DFT results

r2SCAN+rVV10 predicts that IrIn<sub>2</sub>SnBr [#123] has a nearest neighbours (Ir–Sn) of 2.50 Å, a nearest neighbours (Ir–In) of 2.60 Å and a nearest neighbours (In–Br) of 3.60 Å.

DFT (r2SCAN) gives FeIr<sub>8</sub> [#139] an interband ε2 (3 eV) of 19 and an interband ε2 (5 eV) of 7.8.

r2SCAN+rVV10 predicts that BaSn<sub>6</sub>Te<sub>8</sub> [#147] has a resistivity times mean free path along worst axis of 76.6 ×10⁻¹⁶ Ω m².

DFT (r2SCAN) gives Au<sub>6</sub>GaSi [#2] a field gradient Vzz (Ga) of 9.91 ×10²¹ V/m², a field gradient's asymmetry (Ga) of 0.92, a quadrupole coupling size (Ga) of 41.0 MHz, a highest NQR line (Ga) of 23.2 MHz, a field gradient Vzz (Si) of 4.62 ×10²¹ V/m² and a field gradient's asymmetry (Si) of 0.65.

r2SCAN+U predicts that CrSnF<sub>4</sub> [#15] has an elastic constant (C46) of -8.5 GPa.

DFT (r2SCAN) gives La<sub>2</sub>ScAl [#11] an interband ε2 (0.5 eV) of 75, an interband ε2 (0.75 eV) of 51, an interband ε2 (1 eV) of 41, an interband ε2 (1.25 eV) of 34, an interband ε2 (1.5 eV) of 30 and an interband ε2 (2 eV) of 22.

DFT (r2SCAN) predicts that Ti<sub>2</sub>VZn [#123] has a reflectance (450 nm) of 50 %, a reflectance (550 nm) of 48 %, a reflectance (633 nm) of 51 % and a reflectance (650 nm) of 52 %.

r2SCAN+rVV10 shifted to the HSE06 gap predicts that Fr<sub>2</sub>KPuBr<sub>6</sub> [#225] has an onset of direct absorption at 10 per μm of 5.94 eV, a direct absorption at 589 nm of 0.00 per μm and an efficiency of an ideal solar cell 0.5 μm thick by direct absorption of 0.1 %.

r2SCAN+rVV10 predicts that Mg2Ga2Se4S [P-3m1] has a distance to the next valence band of 0.00 eV.

r2SCAN+rVV10 shifted to the HSE06 gap predicts that Cs<sub>2</sub>CaCuCl<sub>6</sub> [#139] has a refractive index at long wavelengths of 1.76, an electronic permittivity of 3.09, a refractive index at 589 nm of 1.81, a birefringence at long wavelengths of 0.038, a birefringence at 589 nm of 0.046 and an onset of direct absorption at 1 per μm of 2.62 eV.

DFT (r2SCAN) gives Ti3Rh5 [Pbam] a states at the Fermi level of 0.49 per eV per atom.

DFT (r2SCAN) gives VCr3Al2 [P4mm] a mean Bader basin volume (V) of 12.4 Å³, a mean Bader basin volume (Cr) of 14.5 Å³ and a mean Bader basin volume (Al) of 13.0 Å³.